Simulation summary

## freestanding HfO$_{2}$ membrane with (111) faces and 10 cation layers, derived from the polar oIII polymorph (Pca2_1), polar c axis, OH⁻ groups added to the positive face and H⁺ ions to the negative face, 1 of each per 45 Å² surface cell
r2SCAN+rVV10 results
remark: not checked against measurements
⟨d$_{M}$–O⟩ for μ_2-O at the negative polar surface: 2.00 Å
average Bader charge of O bonded to 2 cations at the negative polar face: -1.28 e
⟨d$_{M}$–O⟩ for μ_3-O at the negative polar surface: 2.14 Å
average Bader charge of O bonded to 3 cations at the negative polar face: -1.33 e
⟨d$_{M}$–O⟩ for μ_4-O at the negative polar surface: 2.17 Å
average Bader charge of O bonded to 4 cations at the negative polar face: -1.33 e

## free-standing (112) slab of tetragonal (P42/nmc) ZrO$_{2}$ with 8 cation layers, indexed with a = 3.6 Å, b = 3.6 Å, c = 5.2 Å, no adsorbates
r2SCAN+rVV10 results
remark: not checked against measurements; it may have no barrier to the lower form; only metastable
mean cation–O bond length for 2-coordinate O at the surface: 2.04 Å
⟨q$_{Bader}$⟩ of surface O_2c: -1.26 e

## freestanding 10-cation-layer (010) slab cleaved from bulk C2/m β-Ga$_{2}$O$_{3}$, planes indexed using lattice constants 12.2, 3.0, 5.8 Å, after adsorption of 2 H$_{2}$O on each face of the 69 Å² cell
r2SCAN+rVV10 results
remark: not checked against measurements; sensitive to the arrangement of H
mean bond distance from O to its 2 nearest-neighbor cations at the surface where the vacuum level is higher: 1.81 Å
average Bader charge of O bonded to 2 cations at the surface with the higher vacuum level: -1.25 e
mean bond distance from O to its 3 nearest-neighbor cations at the surface where the vacuum level is higher: 1.90 Å
average Bader charge of O bonded to 3 cations at the surface with the higher vacuum level: -1.28 e
average bond length of 1-fold cation-coordinated OH at the termination with the higher vacuum level: 1.79 Å
average Bader charge of OH bonded to 1 cation on the surface with the higher vacuum level: -0.62 e

## freestanding Hf$_{0.5}$Zr$_{0.5}$O$_{2}$ membrane with (011) faces and 8 cation layers, derived from the polar oIII polymorph (Pca2_1), P ∥ c, alternating Hf/Zr planes, ε$_{biaxial}$ = +1.5%, clean
r2SCAN+rVV10 results
remark: not checked against measurements; it may have no barrier to the lower form; only metastable
⟨d$_{M}$–O⟩ for μ_2-O at the positive polar surface: 2.01 Å
mean net Bader charge of O coordinated to 2 metal atoms at the positive polar face: -1.26 e
⟨d$_{M}$–O⟩ for μ_3-O at the positive polar surface: 2.17 Å
mean net Bader charge of O coordinated to 3 metal atoms at the positive polar face: -1.34 e

## freestanding (110)-oriented rutile GeO$_{2}$ (P42/mnm) film 6 cation layers thick, adsorbate-free (2 × 1) surface unit cell
r2SCAN+rVV10 results
remark: not checked against measurements
mean cation–O bond length for 2-coordinate O at the surface: 1.79 Å
⟨q$_{Bader}$⟩ of surface O_2c: -1.21 e
mean cation–O bond length for 3-coordinate O at the surface: 1.91 Å
⟨q$_{Bader}$⟩ of surface O_3c: -1.27 e